Calculated properties

Crystal	Symmetry	Method	Result	expt.
rutile GeO2	-	r²SCAN	ρ_calc 6.22 g/cm³; formation energy with respect to competing phases -472 meV/atom; energy of cohesion 5.00 eV per atom	density = 6.239 g/cm³ (tetragonal, 298 K), cohesive energy = 4.9919 eV per atom (tetragonal, 0 K)
LaBi3O4S2	No. 38	r²SCAN	ρ_calc 8.16 g/cm³; energy of cohesion 4.45 eV per atom	-
RbAuO2	No. 63	r²SCAN	ρ_calc 6.03 g/cm³; formation energy with respect to competing phases -116 meV/atom; energy of cohesion 3.35 eV per atom	density = 6.2 g/cm³ (KCuO2 type, X-ray diffraction)
NaSbTe2	No. 15	r²SCAN	ρ_calc 4.97 g/cm³; formation energy with respect to competing phases -30 meV/atom; energy of cohesion 2.58 eV per atom	NaSbTe2 (cubic, Fm-3m): density = 5.24 g/cm³ (X-ray density, metastable, quenched)
MgCdZnP2	P3m1	r²SCAN	ρ_calc 4.41 g/cm³; formation energy with respect to competing phases 28 meV/atom; energy of cohesion 2.61 eV per atom	-
Mo2Se3S	No. 156	r²SCAN+D4	ρ_calc 6.35 g/cm³; formation energy with respect to competing phases 6 meV/atom	-
Na2AgTaO4	P2/c	r²SCAN	ρ_calc 6.53 g/cm³; energy of cohesion 5.15 eV per atom	-
YBeI	No. 164	PBE	ρ_calc 4.36 g/cm³; formation energy with respect to competing phases 31 meV/atom; energy of cohesion 3.76 eV per atom; density of states at the Fermi energy 0.60 per eV per atom	-
Mg2Ir3As	P63/mmc	PBEsol	ρ_calc 12.28 g/cm³; density of states at the Fermi energy 0.54 per eV per atom	-
Ca7Tl3N2	No. 65	r²SCAN	ρ_calc 5.21 g/cm³; formation energy with respect to competing phases 7 meV/atom; energy of cohesion 3.29 eV per atom; density of states at the Fermi energy 0.42 per eV per atom	-
Na2LiGa3Te6	No. 122	r²SCAN+rVV10	ρ_calc 4.42 g/cm³; formation energy with respect to competing phases 33 meV/atom; energy of cohesion 3.01 eV per atom	-
CaAsS3	No. 14	r²SCAN	ρ_calc 2.98 g/cm³; formation energy with respect to competing phases 53 meV/atom; energy of cohesion 3.78 eV per atom	-
MgBe2Cl6	No. 15	r²SCAN	ρ_calc 2.26 g/cm³; formation energy with respect to competing phases 47 meV/atom; energy of cohesion 3.67 eV per atom	-
ZrReBe	No. 62	r²SCAN	ρ_calc 10.61 g/cm³; formation energy with respect to competing phases 12 meV/atom; energy of cohesion 6.01 eV per atom; density of states at the Fermi energy 0.60 per eV per atom	-
RbCuS	Pnma	r²SCAN+rVV10	ρ_calc 3.15 g/cm³; formation energy with respect to competing phases 29 meV/atom; energy of cohesion 3.51 eV per atom	-
CsFeO2	No. 122	r²SCAN	ρ_calc 4.99 g/cm³; formation energy with respect to competing phases -126 meV/atom; energy of cohesion 4.54 eV per atom	-